At the r²SCAN level, an O atom (neighbours Ga at 1.87 Å (which has 4 O), Ga at 1.96 Å (5 O), Ga at 2.00 Å (4 O), Ga at 2.25 Å (5 O); 2.92 Å from the defect) at an O vacancy (charge +2; the missing O was bonded to 3 Ga; nearest metals Ga at 2.3 Å, Ga at 2.3 Å, Ga at 2.9 Å, Ga at 3.0 Å and Zn at 3.3 Å) in amorphous ternary oxide containing gallium and zinc in a mole ratio of 5 to 1 (remark: such values missed their lab check; a learned potential made the glass; includes a lasting rearrangement of the glass) shows a nuclear quadrupole coupling constant C_Q of ¹⁷O of 3.25 MHz and a quadrupolar asymmetry parameter η_Q of 0.35.
At the LAK on r2SCAN geometries level, an O atom (bonded to 2 In and 1 Ga at 1.79 to 2.19 Å) in In-Ga-Zn oxide (amorphous, 2:3:1 metal atomic ratio) (melt-quench model no. 7, without defects) (remark: such values missed their lab check; a learned potential made the glass) shows a nuclear quadrupole coupling constant C_Q of ¹⁷O of 5.79 MHz.
According to r²SCAN, an O atom (bonded to 3 Ga; 3.87 Å from the defect) at interstitial H (charge -1; as a hydroxyl; nearest metals Zn at 2.3 Å, Ga at 2.4 Å, Ga at 2.5 Å, Zn at 2.6 Å and Ga at 3.3 Å) in amorphous ternary oxide containing gallium and zinc in a mole ratio of 2 to 1 (remark: such values missed their lab check; a learned potential made the glass; it may ionize in a larger cell; metals trap two of the electrons) has a nuclear quadrupole coupling constant C_Q of ¹⁷O of 4.92 MHz and a quadrupolar asymmetry parameter η_Q of 0.20.
At the HSE06 on r2SCAN geometries level, an O atom (bonded to 4 Ga; 2.43 Å from the defect) at an O vacancy (charge +2; the missing O was bonded to 1 In and 2 Ga; nearest metals Ga at 2.2 Å, Ga at 2.4 Å, Ga at 2.8 Å, Ga at 2.8 Å and In at 2.9 Å) in amorphous ternary oxide containing indium and gallium in a mole ratio of 1 to 5 (remark: such values missed their lab check; a learned potential made the glass) shows a nuclear quadrupole coupling constant C_Q of ¹⁷O of 3.57 MHz.
At the r2SCAN with semicore states level, an O atom (bonded to 1 Ga and 2 Zn at 1.79 to 2.01 Å) in amorphous ternary oxide containing gallium and zinc in a mole ratio of 1 to 1 (melt-quench model no. 6, without defects) (remark: such values missed their lab check; a learned potential made the glass; the sign means little, as η is near 1) shows a nuclear quadrupole coupling constant C_Q of ¹⁷O of 4.64 MHz.
According to r²SCAN, an O atom (bonded to 4 In; 3.33 Å from the defect) at interstitial H (charge +1; as a hydroxyl; nearest metals In at 2.5 Å, In at 2.5 Å, In at 2.6 Å, In at 3.1 Å and Ga at 3.3 Å) in amorphous In-Ga-Zn oxide (In:Ga:Zn = 3:2:1) (remark: such values missed their lab check; a learned potential made the glass) has a nuclear quadrupole coupling constant C_Q of ¹⁷O of -1.79 MHz and a quadrupolar asymmetry parameter η_Q of 0.53.
At the r²SCAN level, an O atom (bonded to 1 In and 2 Ga; 3.38 Å from the defect) at an O vacancy holding two H (charge +2; as one H on metal and a hydroxyl; the missing O was bonded to 2 In and 1 Ga; nearest metals Ga at 1.9 Å, In at 2.2 Å, In at 2.2 Å, In at 3.4 Å and In at 3.7 Å) in amorphous ternary oxide containing indium and gallium in a mole ratio of 2 to 1 (remark: such values missed their lab check; a learned potential made the glass) shows a nuclear quadrupole coupling constant C_Q of ¹⁷O of 4.25 MHz and a quadrupolar asymmetry parameter η_Q of 0.53.
At the LAK on r2SCAN geometries level, an O atom (bonded to 1 In and 2 Ga; 2.99 Å from the defect) at an O vacancy holding one H (charge -1; as H on metal; the missing O was bonded to 1 In and 2 Ga; nearest metals Ga at 1.7 Å, Ga at 1.9 Å, In at 2.2 Å, In at 3.2 Å and Ga at 3.5 Å) in amorphous ternary oxide containing indium and gallium in a mole ratio of 1 to 2 (remark: such values missed their lab check; a learned potential made the glass; the structure isn't a minimum in HSE06; metals trap two of the electrons, and in HSE06 such forms are almost never as stable as charge +1) shows a nuclear quadrupole coupling constant C_Q of ¹⁷O of -4.47 MHz.
According to LAK on r2SCAN geometries, an O atom (bonded to 3 In at 2.04 to 2.18 Å) in amorphous In-Ga-Zn oxide (In:Ga:Zn = 2:1:3) (defect-free, quenched sample 3) (remark: such values missed their lab check; a learned potential made the glass) has a nuclear quadrupole coupling constant C_Q of ¹⁷O of 4.61 MHz.
At the LAK on r2SCAN geometries level, an O atom (neighbours Ga at 1.85 Å (which has 4 O), Ga at 1.91 Å (3 O), Zn at 1.94 Å (4 O); 3.21 Å from the defect) at an O vacancy (charge 0; the missing O was bonded to 3 Ga; nearest metals Ga at 1.4 Å, Ga at 1.7 Å, Ga at 2.4 Å, Zn at 3.4 Å and Zn at 3.7 Å) in amorphous Ga-Zn oxide (Ga:Zn = 1:2) (remark: such values missed their lab check; a learned potential made the glass; includes a lasting rearrangement of the glass) shows a nuclear quadrupole coupling constant C_Q of ¹⁷O of 5.31 MHz and a quadrupolar asymmetry parameter η_Q of 0.62.
At the LAK on r2SCAN geometries level, an O atom (bonded to 1 In and 2 Ga; 2.61 Å from the defect) at an O vacancy holding one H (charge -1; as H on metal; the missing O was bonded to 3 Ga; nearest metals Ga at 1.6 Å, Ga at 1.7 Å, Ga at 2.1 Å, Ga at 3.4 Å and Ga at 3.5 Å) in amorphous In-Ga-Zn oxide (In:Ga:Zn = 1:4:1) (remark: such values missed their lab check; a learned potential made the glass; metals trap two of the electrons, and in HSE06 such forms are almost never as stable as charge +1) shows a nuclear quadrupole coupling constant C_Q of ¹⁷O of 4.70 MHz.
According to r²SCAN, an O atom (bonded to 4 In; 3.51 Å from the defect) at interstitial H (charge -1; as H on metal; nearest metals In at 2.1 Å, In at 2.2 Å, In at 2.4 Å, In at 2.5 Å and In at 3.2 Å) in amorphous In2O3 (remark: such values missed their lab check; a learned potential made the glass; usually not the lowest form at this charge; includes a lasting rearrangement of the glass) has a nuclear quadrupole coupling constant C_Q of ¹⁷O of -1.81 MHz and a quadrupolar asymmetry parameter η_Q of 0.82.
According to LAK on r2SCAN geometries, an O atom (bonded to 4 In; 2.70 Å from the defect) at an O vacancy holding one H (charge +1; as H on metal; the missing O was bonded to 3 In; nearest metals In at 2.0 Å, In at 2.3 Å, In at 3.4 Å, In at 3.6 Å and In at 3.8 Å) in amorphous In-Zn oxide (In:Zn = 2:1) (remark: such values missed their lab check; a learned potential made the glass) has a nuclear quadrupole coupling constant C_Q of ¹⁷O of 1.10 MHz.
According to r²SCAN, an O atom (bonded to 2 In, 1 Ga and 1 Zn; 2.95 Å from the defect) at an O vacancy holding two H (charge +2; as one H on metal and a hydroxyl; the missing O was bonded to 1 In, 1 Ga and 1 Zn; nearest metals Zn at 1.9 Å, Ga at 2.1 Å, In at 2.9 Å, Ga at 3.3 Å and Ga at 3.3 Å) in amorphous In-Ga-Zn oxide (In:Ga:Zn = 1:2:1) (remark: such values missed their lab check; a learned potential made the glass) has a nuclear quadrupole coupling constant C_Q of ¹⁷O of 4.35 MHz and a quadrupolar asymmetry parameter η_Q of 0.31.
According to r2SCAN with semicore states, an O atom (bonded to 4 In at 2.13 to 2.64 Å) in amorphous ternary oxide containing indium and gallium in a mole ratio of 3 to 1 (melt-quench model no. 8, without defects) (remark: such values missed their lab check; a learned potential made the glass) has a nuclear quadrupole coupling constant C_Q of ¹⁷O of 4.23 MHz.
At the LAK on r2SCAN geometries level, an O atom (bonded to 1 In and 2 Ga; 2.98 Å from the defect) at an O vacancy with one H 4.3 Å away (charge +1; as H on metal; the missing O was bonded to 2 In and 1 Ga; the metals nearest to the vacant site are Ga at 1.9 Å, In at 2.4 Å, In at 2.9 Å, Zn at 3.3 Å and Zn at 4.0 Å) in InGaZnO₄ in a low-density amorphous state at 4.75 g/cm³ (remark: such values missed their lab check; a learned potential made the glass) shows a nuclear quadrupole coupling constant C_Q of ¹⁷O of 4.51 MHz.